DFT results

With r²SCAN, we obtain for an O atom (bonded to 2 In and 2 Zn at 1.96 to 2.28 Å) in amorphous InGaZnO_x (In/Ga/Zn molar ratio 1/1/2) (undefected host, quenched structure no. 5) (remark: such values missed their lab check; a learned potential made the glass) a quadrupole coupling C_Q of ¹⁷O of -1.98 MHz and a field-gradient asymmetry η of 0.81.
Calculations on an O atom (bonded to 4 In and 1 Zn; 2.97 Å from the defect) at an O vacancy holding one H (charge +1; as H on metal; the missing O was bonded to 4 In; nearest metals In at 1.9 Å, In at 2.3 Å, In at 2.3 Å, In at 2.4 Å and In at 3.8 Å) in amorphous InGaZnO_x (In/Ga/Zn molar ratio 5/1/6) with HSE06 on r2SCAN geometries (remark: such values missed their lab check; a learned potential made the glass) yield a quadrupole coupling C_Q of ¹⁷O of 1.18 MHz.